DFT results

| Crystal | Space group | Functional | Result |
|---|---|---|---|
| triclinic CuAg₂Zn₉ intermetallic | No. 2 | r2SCAN meta-GGA | average volume of copper atoms by Bader partitioning 13.5 Å3; average volume of silver atoms by Bader partitioning 18.5 Å3; average volume of zinc atoms by Bader partitioning 14.2 Å3 |
| monoclinic Sn₄As₃Se | No. 12 | r2SCAN+rVV10 | average volume of tin atoms by Bader partitioning 21.9 Å3; average volume of arsenic atoms by Bader partitioning 25.8 Å3; average volume of selenium atoms by Bader partitioning 27.8 Å3 |
| HfZrGa | Fmmm | r2SCAN meta-GGA | average volume of hafnium atoms by Bader partitioning 19.6 Å3; average volume of zirconium atoms by Bader partitioning 18.4 Å3; average volume of gallium atoms by Bader partitioning 21.7 Å3 |
| orthorhombic rubidium tantalum tungsten oxide (RbTaWO₆) | No. 46 | r2SCAN meta-GGA | average volume of rubidium atoms by Bader partitioning 29.3 Å3; average volume of tantalum atoms by Bader partitioning 8.9 Å3; average volume of tungsten atoms by Bader partitioning 8.9 Å3; average volume of oxygen atoms by Bader partitioning 15.3 Å3 |
| Ba4PdO | C2/c | r2SCAN meta-GGA | average volume of barium atoms by Bader partitioning 46.2 Å3; average volume of palladium atoms by Bader partitioning 49.5 Å3; average volume of oxygen atoms by Bader partitioning 22.0 Å3 |
| monoclinic strontium palladium molybdenum oxide (Sr₂PdMoO₆) | No. 12 | r2SCAN meta-GGA | average volume of strontium atoms by Bader partitioning 16.3 Å3; average volume of palladium atoms by Bader partitioning 16.4 Å3; average volume of molybdenum atoms by Bader partitioning 8.4 Å3; average volume of oxygen atoms by Bader partitioning 13.1 Å3 |
| WMoB2 | I-4m2 | r2SCAN meta-GGA | average volume of tungsten atoms by Bader partitioning 12.8 Å3; average volume of molybdenum atoms by Bader partitioning 12.5 Å3; average volume of boron atoms by Bader partitioning 8.0 Å3 |
| orthorhombic barium rhodium germanide (BaRh₃Ge₂) | No. 74 | r2SCAN meta-GGA | average volume of barium atoms by Bader partitioning 23.1 Å3; average volume of rhodium atoms by Bader partitioning 18.9 Å3; average volume of germanium atoms by Bader partitioning 14.6 Å3 |